| compound | case | functional | remark | result |
|---|---|---|---|---|
| HfO2/SiO2 on Si(001) | Si atom (bonded to 4 O at 1.58 to 1.85 Å; 3.1 Å from the defect's centre; 2.2 Å into the amorphous SiO2 from the Si/SiO2 interface at the channel's lower face) at an O vacancy (charge +2; 2.6 Å into the amorphous SiO2 from the SiO2/HfO2 interface nearest the channel's lower face) in a stack | HSE06 ΔSCF | atoms' shifts narrowly missed their lab check; one small model of the interface; includes a wider rearrangement of the stack; atoms move off their sites; the frozen core made Si's shifts 12% too large in test molecules; includes this model's interface dipole; not converged with the cell's size | Si 2p XPS chemical shift from the mean binding energy inside the defect-free silicon 4.59 eV |
| SiO<sub>2</sub> on 4H-SiC(0001) and (000-1) | Si atom (bonded to 3 C at 1.90 to 1.95 Å and 1 Si at 2.51 Å; 1.9 Å from the defect's centre; 3.2 Å into the 4H-SiC from the interface at the Si face (0001) of 4H-SiC) at a C vacancy (charge -2; 1.3 Å into the 4H-SiC from the interface at the Si face (0001) of 4H-SiC) in a stack | r2SCAN ΔSCF on HSE06 geometries | atoms' shifts narrowly missed their lab check; one small model of the interface; the frozen core made Si's shifts 12% too large in test molecules | Si 2p CLS vs. the mean BE inside defect-free 4H-SiC -1.88 eV |
| SiO<sub>2</sub>-on-silicon system with (001) substrate orientation | Si atom (bonded to 1 S at 2.05 Å and 3 Si at 2.30 to 2.41 Å; bonded to the added S; 0.7 Å into the Si from the interface) at a Si dangling bond (backed by three Si, a model of the Pb1 centre) with added S (charge -1; at the interface) in a stack | HSE06 ΔSCF | atoms' shifts narrowly missed their lab check; one small model of the interface; the frozen core made Si's shifts 12% too large in test molecules | Si 2p BE shift vs. the same atom without the defect -0.69 eV |
| bixbyite yttrium sesquioxide | Si dopant on an Y site paired with a Zr dopant on an Y site, charge -2, on the Y site with 6 O at 2.25 to 2.33 Å and the Y site with 6 O at 2.28 Å, atom: Si with 2 O at 1.77 to 1.81 Å, part of the defect | r2SCAN ΔSCF | such values missed their lab check; the frozen core may make Si's shifts 10 to 20% too large | Si 2p BE shift referenced to the silicon-on-yttrium defect with charge +1 -4.22 eV; initial-state term of ΔE<sub>B</sub>(Si 2p) (reference: Si on the Y site, defect charge +1) -3.09 eV; final-state component of the Si 2p CLS (vs. Si_Y with q = +1) -1.13 eV |
| amorphous Al<sub>2</sub>O<sub>3</sub>/amorphous SiO<sub>2</sub> heterostructure | Si atom (bonded to 4 O at 1.56 to 1.77 Å; 2.6 Å from the defect's centre; 3.9 Å into the amorphous SiO2 from the interface) at an O vacancy (charge +2; 4.8 Å into the amorphous SiO2 from the interface) in a stack | HSE06 ΔSCF | atoms' shifts narrowly missed their lab check; one small model of the interface; atoms move off their sites; the frozen core made Si's shifts 12% too large in test molecules | Si 2p BE shift vs. the same atom without the defect 1.82 eV |
| SiO<sub>2</sub> film on Si<sub>3</sub>N<sub>4</sub> | Si atom (bonded to 3 N at 1.75 to 1.79 Å and 1 Si at 2.43 Å; 1.5 Å from the defect's centre; 0.5 Å into the amorphous Si3N4 from the interface) at an O vacancy (charge 0; 0.3 Å into the amorphous Si3N4 from the interface) in a stack | r2SCAN ΔSCF on HSE06 geometries | atoms' shifts narrowly missed their lab check; one small model of the interface; the frozen core made Si's shifts 12% too large in test molecules | ΔBE(Si 2p) vs. the interior mean of defect-free amorphous Si<sub>3</sub>N<sub>4</sub> -0.01 eV |
| interface model of monoclinic HfO<sub>2</sub>(001) on a-SiO<sub>2</sub> | Si atom (bonded to 3 O at 1.61 to 1.65 Å and 1 Si at 2.37 Å; 1.4 Å from the defect's centre; 4.2 Å into the amorphous SiO2 from the interface) at an O vacancy (charge 0; 4.6 Å into the amorphous SiO2 from the interface) in a stack | r2SCAN ΔSCF on HSE06 geometries | atoms' shifts narrowly missed their lab check; one small model of the interface; the frozen core made Si's shifts 12% too large in test molecules | ΔBE(Si 2p) vs. the interior mean of defect-free amorphous SiO<sub>2</sub> -0.77 eV |
| Si<sub>0.5</sub>Ge<sub>0.5</sub> grown pseudomorphically on Si(001) | Si atom (bonded to 2 Si at 2.37 Å and 1 Ge at 2.56 Å; 2.0 Å from the defect's centre; 0.8 Å into the Si from the interface) at a Si vacancy (charge 0; 0.7 Å into the Si0.5Ge0.5 from the interface) in a stack | HSE06 ΔSCF | atoms' shifts narrowly missed their lab check; one small model of the interface; the frozen core made Si's shifts 12% too large in test molecules; includes this model's interface dipole | Si 2p core-level shift relative to the mean binding energy inside defect-free Si<sub>0.5</sub>Ge<sub>0.5</sub> 0.18 eV |
| Hf<sub>0.5</sub>Zr<sub>0.5</sub>O<sub>2</sub> (orthorhombic, (100) orientation) on SiO<sub>2</sub> (amorphous) | Si atom (bonded to 4 O at 1.58 to 1.70 Å; 4.7 Å from the defect's centre; 1.0 Å into the amorphous SiO2 from the interface) at an O vacancy with added 2 H (charge +4; 0.4 Å into the amorphous SiO2 from the interface) in a stack | HSE06 ΔSCF | atoms' shifts narrowly missed their lab check; one small model of the interface; the alloy is an ordered stand-in; the passivant doesn't stay bonded at the defect; the frozen core made Si's shifts 12% too large in test molecules | Si 2p BE shift vs. the same atom without the defect 1.15 eV |
| 4H-carborundum | S dopant on a C site paired with an interstitial N atom, 4H polytype, charge -1, on the C site with 4 Si at 1.88 to 1.90 Å, atom: Si with 1 N at 1.76 Å, 3 C at 1.89 to 1.96 Å and 1 S at 2.27 Å, 1.8 Å from the defect | PBEsol ΔSCF on r2SCAN geometries | such values missed their lab check; the frozen core may make Si's shifts 10 to 20% too large | silicon 2p core-electron binding energy minus its value at the same site in the defect-free lattice -0.38 eV; Si 2p BE shift referenced to the mean over Si sites in the pristine host -0.40 eV |
| SiO2 on Si0.75Ge0.25(001) strained to Si | Si atom (bonded to 2 Si at 2.31 to 2.34 Å and 1 Ge at 2.44 Å; 0.0 Å from the defect's centre; 0.7 Å into the Si0.75Ge0.25 from the interface) at a Si dangling bond (backed by two Si and one Ge, a centre of the Pb family) (charge -1; 0.7 Å into the Si0.75Ge0.25 from the interface) in a stack | HSE06 ΔSCF | atoms' shifts narrowly missed their lab check; one small model of the interface; the alloy is an ordered stand-in; the frozen core made Si's shifts 12% too large in test molecules | Si 2p core-level shift relative to the mean binding energy inside defect-free Si<sub>0.75</sub>Ge<sub>0.25</sub> -1.46 eV |
| HfO2/SiO2 on Si0.75Ge0.25(001) strained to Si | Si atom (bonded to 1 H at 1.49 Å, 2 O at 1.63 Å and 1 Ge at 2.46 Å; bonded to the added H; 0.5 Å into the amorphous SiO2 from the Si0.75Ge0.25/SiO2 interface at the channel's upper face) at interstitial H (charge 0; spin moment 1 μB; 1.4 Å into the amorphous SiO2 from the Si0.75Ge0.25/SiO2 interface at the channel's upper face) in a stack | r2SCAN ΔSCF on HSE06 geometries | atoms' shifts narrowly missed their lab check; one small model of the interface; the alloy is an ordered stand-in; the mean of any spin-split line; the frozen core made Si's shifts 12% too large in test molecules; includes this model's interface dipole | Si 2p core-level shift relative to the mean binding energy inside defect-free Si<sub>0.75</sub>Ge<sub>0.25</sub> 2.14 eV |
| HfO<sub>2</sub>-on-silicon system with (001) substrate orientation | Si atom (bonded to 1 O at 1.62 Å, 1 N at 1.84 Å and 2 Si at 2.41 to 2.44 Å; bonded to the added N; 0.8 Å into the Si from the interface) at a Si dangling bond (backed by three Si) with N in place of the Si (charge 0; 1.2 Å into the Si from the interface) in a stack | HSE06 ΔSCF | atoms' shifts narrowly missed their lab check; one small model of the interface; the frozen core made Si's shifts 12% too large in test molecules | Si 2p BE shift vs. the same atom without the defect 0.63 eV |
| Al<sub>2</sub>O<sub>3</sub>/4H-SiC(0001) stack | Si atom (bonded to 4 C at 1.86 to 1.91 Å; 3.6 Å from the defect's centre; 3.3 Å into the 4H-SiC from the interface at the Si face (0001) of 4H-SiC) at interstitial H (charge -1; 5.2 Å into the 4H-SiC from the interface at the Si face (0001) of 4H-SiC) in a stack | HSE06 ΔSCF | atoms' shifts narrowly missed their lab check; one small model of the interface; the frozen core made Si's shifts 12% too large in test molecules | Si 2p BE shift vs. the same atom without the defect -0.41 eV |
| Si<sub>3</sub>N<sub>4</sub>/Al<sub>0.25</sub>Ga<sub>0.75</sub>N system (polar Al<sub>0.25</sub>Ga<sub>0.75</sub>N orientations) | Si atom (bonded to 3 N at 1.76 to 1.86 Å and 1 Si at 2.48 Å; 1.8 Å from the defect's centre; 4.7 Å into the amorphous Si3N4 from the interface at the metal face (0001) of Al0.25Ga0.75N) at an N vacancy (charge -1; 5.3 Å into the amorphous Si3N4 from the interface at the N face (000-1) of Al0.25Ga0.75N) in a stack | PBEsol ΔSCF on HSE06 geometries | atoms' shifts narrowly missed their lab check; one small model of the interface; the frozen core made Si's shifts 12% too large in test molecules | ΔBE(Si 2p) vs. the interior mean of defect-free amorphous Si<sub>3</sub>N<sub>4</sub> -1.71 eV; Si 2p binding energy shift due to initial-state effects, relative to the line averaged over the interior of the amorphous Si<sub>3</sub>N<sub>4</sub> before the defect is introduced -1.30 eV; final-state shift ΔE<sub>FS</sub>(Si 2p) vs. the mean line inside a-Si<sub>3</sub>N<sub>4</sub> without the defect -0.41 eV |
| Si<sub>4</sub>O<sub>5</sub>N<sub>2</sub>-on-silicon system with (001) substrate orientation | Si atom (bonded to 1 O at 1.65 Å, 2 N at 1.75 to 1.80 Å and 1 Si at 2.48 Å; 1.4 Å from the defect's centre; 3.8 Å into the amorphous Si4O5N2 from the interface) at an O vacancy (charge 0; 4.2 Å into the amorphous Si4O5N2 from the interface) in a stack | PBEsol ΔSCF on HSE06 geometries | atoms' shifts narrowly missed their lab check; one small model of the interface; the frozen core made Si's shifts 12% too large in test molecules; includes this model's interface dipole | Si 2p XPS chemical shift from the mean binding energy inside the defect-free silicon 2.96 eV; Si 2p ΔBE (initial-state part, ref. mean BE inside the Si without the defect) 1.62 eV; final-state shift ΔE<sub>FS</sub>(Si 2p) from the mean line inside defect-free Si 1.34 eV |